Simulation summary

When KY2NiO5 (Immm) is calculated with r²SCAN+U, the energy of formation is -2.74 eV/atom.
We ran DFT (r2SCAN) on AgCuF₆Rb₂ (I4/mmm) (no spin) and found that its energy of formation is -2.21 eV/atom.
When Be₂ScSi₂ (I4/mmm) is calculated with DFT (r2SCAN), the energy of formation is -0.24 eV/atom.
We ran DFT (r2SCAN) on TlAg3O3 (P-62m) and found that its energy of formation is -0.19 eV/atom.
We ran DFT (r2SCAN) on Mo₂Ni₅Ta₁₂ (F222) and found that its energy of formation is -0.14 eV/atom.
We ran HSEsol on Cl₆InTl₃ (R3̄) and found that its energy of formation is -1.14 eV/atom.
When CsCl-type HgNd is calculated with DFT (r2SCAN), the energy of formation is -0.57 eV/atom.
When F₅GaHg₂ (Immm) is calculated with DFT (PBE), the energy of formation is -1.90 eV/atom.
When LaRhB (P213) is calculated with DFT (r2SCAN), the energy of formation is -0.55 eV/atom.
We ran DFT (PBE) on Heusler LuPd₂Sn and found that its energy of formation is -0.85 eV/atom.
When Na2Ta3W6H11 (Imm2) is calculated with DFT (r2SCAN), the energy of formation is -0.04 eV/atom.
We ran DFT (r2SCAN) on MnNiSi (P6₃/mmc) and found that its energy of formation is -0.46 eV/atom.
When NpPd₃Si₂ (Imma) is calculated with DFT (PBE), the energy of formation is -0.52 eV/atom.
When LaO₄U (R3̄m) is calculated with DFT (PBE), the energy of formation is -3.42 eV/atom.
When BaPtF5 (P-1) is calculated with DFT (r2SCAN), the energy of formation is -2.68 eV/atom.
When LuNiPb (P6̄2m) is calculated with DFT (PBEsol), the energy of formation is -0.43 eV/atom.